DFT results

* CH3C/NiSi2(111) adlayer system with Si termination, 1.15 nm² cell: optB88-vdW//rev-vdW-DF2 (remark: not checked against measurements; the surface itself rearranges; lies above a mixture of thinner and denser layers in rev-vdW-DF2) ΔE_f per adsorbate at 3.5 nm^-2 vs. CH4(g) and H2(g), mean 2.35 eV